Calculated properties

With transition-state theory on ωB97M-V//r2SCAN+rVV10 with a CCSD(T) cluster correction, we obtain for the reaction SiHCl(g) + H* → SiH2Cl* (insertion in a surface bond) at a surface Ge atom next to Ge on H-terminated Si(001)-(2×1) (in-plane supercell area 2.36 nm²) (remark: not checked against measurements; a lower path may exist) a log10 of the rate constant of crossing the barrier in s⁻¹ (from the adsorbed state, 800 °C) of 12.2 and a log10 of the rate constant of crossing the barrier in s⁻¹ (from the adsorbed state, 1000 °C) of 12.4.

Calculations on the reaction O-Hf(NEtMe)(OH)2* + H2O → O-Hf(OH)3* + HNEtMe (co-reactant's ligand exchange; following O-H* + Hf(NEtMe)4 → O-Hf(NEtMe)3* + HNEtMe and then O-Hf(NEtMe)3* + H2O → O-Hf(NEtMe)2(OH)* + HNEtMe and then O-Hf(NEtMe)2(OH)* + H2O → O-Hf(NEtMe)(OH)2* + HNEtMe; the grafted Hf is bonded to one O and one OH of the surface) on OH-terminated α-cristobalite SiO2(101), 4.9 single SiOH/nm² (in-plane supercell area 1.63 nm²) with transition-state theory on ωB97M-V//r2SCAN+rVV10 (remark: r2SCAN+rVV10 missed its lab check on barriers) yield a log10 of the rate constant of crossing the barrier in s⁻¹ (from the adsorbed state, 100 °C) of 10.2, a log10 of the rate constant of crossing the barrier in s⁻¹ (from the adsorbed state, 200 °C) of 10.6, a log10 of the rate constant of crossing the barrier in s⁻¹ (from the adsorbed state, 300 °C) of 10.8 and a log10 of the rate constant of crossing the barrier in s⁻¹ (from the adsorbed state, 400 °C) of 11.0.

With transition-state theory on HSE06-D3(BJ)//r2SCAN+rVV10 with a ωB97M-V cluster correction, we obtain for the reaction O-H* + SiH2Cl2 → O-SiH2Cl* + HCl (first ligand exchange) on OH- and H-passivated Si(100)-2×1 with one of each per dimer, lined up on opposite sides of the dimer row (A_cell = 1.18 nm²) (remark: r2SCAN+rVV10 missed its lab check on barriers) a log10 of the rate constant of crossing the barrier in s⁻¹ (from the adsorbed state, 300 °C) of 7.4 and a log10 of the rate constant of crossing the barrier in s⁻¹ (from the adsorbed state, 400 °C) of 8.1.

With transition-state theory on r2SCAN+rVV10, we obtain for the reaction CH3* + H* → CH4(g) (recombinative desorption) at the two atoms of one dimer (Ge-CH3 and Ge-H) on Ge(001)-(2×1) with all other surface sites capped by H (in-plane supercell area 2.56 nm²) (remark: this method missed its lab check on barriers) a log10 of the rate constant of crossing the barrier in s⁻¹ (300 °C) of -6.9, a log10 of the rate constant of crossing the barrier in s⁻¹ (400 °C) of -3.8 and a log10 of the rate constant of crossing the barrier in s⁻¹ (500 °C) of -1.5.